DFT results

Mn2RhSi [I-4m2, no. 119]; r2SCAN meta-GGA; volume-specific absorption cross-section σ_abs/V of a small sphere in H₂O (400–700 nm) 11 μm²/μm³; volume-specific absorption cross-section σ_abs/V of a small sphere in H₂O (700–1350 nm) 3.7 μm²/μm³
Ba4MgSb3O12 [Im-3m, no. 229]; r2SCAN meta-GGA; volume-specific absorption cross-section σ_abs/V of a small sphere in H₂O (400–700 nm) 0.58 μm²/μm³; volume-specific absorption cross-section σ_abs/V of a small sphere in H₂O (700–1350 nm) 9.6 μm²/μm³